Computed values

Calculations on the reaction Cu(hfac)(cod)* → Cu(cyclo[CCH2CH2CHCHCH2CH2CH])(hfac)* + H* on Al/Cu-terminated θ-CuAl2(101) (cod: 1,5-cyclooctadiene, hfac: hexafluoroacetylacetonate) with rev-vdW-DF2 (remark: the surface itself rearranges; it probably has a faster way to split) yield a d<sub>TS</sub>(C-H), breaking bond of 1.62 angstrom, a TS imaginary mode frequency with a frozen slab (absolute value) of 824 cm⁻¹, a q<sub>Bader</sub>(ads) at the TS of -2.13 e and a zero-point energy correction to the forward activation energy of -0.24 eV.

With LAK on r2SCAN geometries, we obtain for an O atom (bonded to 3 Ga; 1.72 Å from the defect) at an O vacancy (charge +2; the missing O was bonded to 3 Ga; nearest metals Ga at 1.9 Å, Ga at 1.9 Å, Ga at 2.0 Å, Ga at 3.5 Å and Ga at 3.6 Å) in In-Ga-O in the amorphous phase (In:Ga at. ratio 1:5) (remark: such values missed their lab check; a learned potential made the glass) a ¹⁷O quadrupole coupling constant (C_Q) of 4.62 MHz.

Calculations on an interstitial N2 molecule in amorphous Ga-Zn oxide (Ga:Zn = 1:2) (at a site beside a void where it rests at charge 0 as an N2 molecule, with N bonded to Zn at 2.42 Å, and N bonded to no metal, Fermi level at the conduction band minimum, against N2 gas) with HSE06 hybrid DFT (remark: a learned potential made the glass; not checked against measurements; without dispersion; one site in one model) yield a ΔE<sub>f</sub> (charge 0) of 0.99 eV.

Calculations on the O atom (of those within 4 Å) whose 1s level changes most at an O vacancy holding one H (charge +1) in amorphous In-Ga-Zn oxide (In:Ga:Zn = 1:4:1) with HSE06 ΔSCF on r2SCAN geometries (remark: not checked against measurements; a learned potential made the glass; some sites include a lasting rearrangement of the glass) yield a site-to-site variation (1σ) in the O 1s core-level shift across 24 sites of 0.49 eV.

Calculations on Se on a lattice site adjacent to Al on a lattice site (Se<sub>Si</sub>–Al<sub>Si</sub>) in Si-I (in its lowest form at each charge) with HSE06 hybrid DFT yield a (+1/0) charge transition level above the VBM at -1.5% hydrostatic volume change of 0.904 eV, a (+1/0) charge transition level above the VBM at +1.5% hydrostatic volume change of 0.918 eV, a (+1/0) transition level above the valence band maximum under -2% biaxial (001) in-plane strain, for the lowest-energy orientation of 0.775 eV, a (+1/0) transition level above the valence band maximum under +2% biaxial (001) in-plane strain, for the lowest-energy orientation of 0.720 eV, a thermodynamic transition level (+1/0) relative to the valence band maximum, uniaxial stress along [110] giving -1% strain, energetically preferred orientation of 0.820 eV and a thermodynamic transition level (+1/0) relative to the valence band maximum, uniaxial stress along [110] giving +1% strain, energetically preferred orientation of 0.851 eV.

Calculations on the etch step (*O)SiF3 + ClF3(g) → *OClF2 + SiF4(g) (ClF3 breaking the last Si-O back bond; once the site has reacted with 1 HF) on α-quartz SiO<sub>2</sub>(0001) with a silanol number of 9.7 OH/nm² (all geminal) (1.44 nm² cell) with r2SCAN+rVV10 yield a d(O–Cl) of the new bond in the product of 1.78 angstrom.

With r2SCAN ΔSCF on r2SCAN+rVV10 geometries, we obtain for a surface Ru atom (bonded to O and 9 Ru, and to O of the adsorbate; 0.9 Å below the adsorbate-free surface's top heavy atom) beside intact adsorbed Hf(MeCp)2Me(OMe) on Ru(0001), with a quarter layer of O in hcp hollows (2×2) (coverage 0.57 per nm²) (remark: its lab check passed, but had no case like this; at best metastable, as a reacted form is lower) a Ru 3d5/2 binding energy (referenced to the Fermi level, calibrated to one measured line) of 280.21 eV, a Ru 3d5/2 chemical shift referenced to the substrate's own Ru 3d5/2 line of 0.21 eV, a Ru 3d5/2 XPS shift due to initial-state effects, measured from the substrate's own peak of 0.28 eV and a final-state contribution to the Ru 3d5/2 core-level shift relative to the substrate peak of -0.07 eV.

With binary-encounter-Bethe (BEB) theory on Hartree-Fock orbitals with an ωB97M-V threshold, we obtain for gaseous SiHFBrI (name: bromofluoroiodosilane) (remark: this method missed its lab check) a peak total electron-impact ionisation cross-section of 12.3 Å².

Calculations on a neutral Ga atom on Si's site in Si(001)-(2×1):H (2.36 nm² cell) with HSE06-D3(BJ)//r2SCAN+rVV10 (remark: a state is metallic, and so sensitive to the k-mesh; its electronic state is in doubt; its k-points omit Γ, so the gap may be too wide) yield a calculated band gap of the slab model including surface states for Ga located in the second atomic layer of 0.13 eV, an E<sub>HOMO</sub> − E<sub>vac</sub> of the slab with Ga in the second atomic layer of -5.37 eV, a LUS of the slab with Ga in the second atomic layer vs. E<sub>vac</sub> of -5.24 eV, a calculated gap of the thin slab with its surface states (with Ga in the ninth atomic layer) of 0.11 eV, a highest occupied level of the slab (with Ga in the ninth atomic layer, relative to vacuum) of -5.14 eV and a lowest unoccupied level of the slab (with Ga in the ninth atomic layer, relative to vacuum) of -5.03 eV.

Calculations on the second transition state in the aqueous cleavage of the Si-C bond of SiF3-CH2SiH3 (a cluster model of SiC or SiCO) by OH⁻ with N(CH3)4⁺ (3 further explicit waters, etchant at 1 mol/L, its parts already together, associative path; at this point: Si-O forms, Si-C breaks and H transfer) with B3LYP-D4/C-PCM yield an internuclear distance of the scissile Si–C bond to the leaving group of 2.267 angstrom, a magnitude of the imaginary wavenumber of 1404 cm⁻¹, a length of the partially formed Si-O bond of 1.860 angstrom and an attack angle relative to the bond to the leaving group of 76 degrees.

With r2SCAN+rVV10//rev-vdW-DF2, we obtain for the reaction Si2H6* → SiH3SiH2* + H* on Si-terminated tetragonal MoSi2(112) precovered with 7.3 O per nm² (1.24 nm² cell) (remark: the same calculation in rev-vdW-DF2 missed its lab check on clean surfaces' barriers; the surface itself rearranges; the layer rearranges into a lower form than its reference; counts from the reactant's rearranged layer; may include a further rebuilding of the surface; a lower path may have been missed) an activation energy of the reverse reaction from the separately adsorbed products of 0.87 eV.

With r2SCAN with semicore states, we obtain for an In atom (bonded to 6 O at 2.09 to 2.42 Å) in non-crystalline In–Ga–Zn oxide with [In]:[Ga]:[Zn] = 5:1:3 (defect-free, quenched sample 5) (remark: such values missed their lab check, which had only other elements; a learned potential made the glass) a ¹¹⁵In nuclear quadrupole coupling constant (C_Q) of -240 MHz.

Calculations on a Zn atom (bonded to 4 O; 3.24 Å from the defect) at an O vacancy (charge +2; the missing O was bonded to 1 In, 1 Ga and 2 Zn; nearest metals Zn at 2.1 Å, Zn at 2.3 Å, Ga at 2.3 Å, In at 2.6 Å and Ga at 2.9 Å) in non-crystalline In–Ga–Zn oxide with [In]:[Ga]:[Zn] = 1:1:4 with LAK on r2SCAN geometries (remark: such values missed their lab check; a learned potential made the glass) yield a zinc-67 quadrupolar coupling C_Q of -10.8 MHz.

With RPBE//rev-vdW-DF2, we obtain for cleavage of Si<sub>3</sub>H<sub>8</sub>* into SiH<sub>3</sub>SiHSiH<sub>3</sub>* + H* on a NiSi<sub>2</sub>(111) slab terminated by Si and pre-covered by 1.7 PF<sub>3</sub> per nm² (1.15 nm² cell) (remark: it binds differently on the clean surface) a change in transition-state energy from the clean surface, with both energies relative to the gas of 0.13 eV.

Calculations on In at the Ti position (In<sub>Ti</sub>) in TiSi (Pnma) with RPBE on r2SCAN geometries (remark: not checked against measurements) yield a solution energy of In relative to bulk In and bulk Ti of 4.11 eV.

Calculations on Ti at the Zr position adjacent to La at the Zr position (Ti<sub>Zr</sub>–La<sub>Zr</sub>) in monoclinic ZrO<sub>2</sub> (charge -2, spin 1/2, about C1 symmetry, nucleus: Zr with 7 O at 2.05 to 2.32 Å, 3.55 Å from the atom with the most spin) with PBEsol on HSE06 geometries (remark: hardly checked against measurements for such a metal; the isotropic part lacks core polarization) yield a ⁹¹Zr dipolar hyperfine term T (A∥ = a<sub>iso</sub> + 2T) of -0.44 MHz.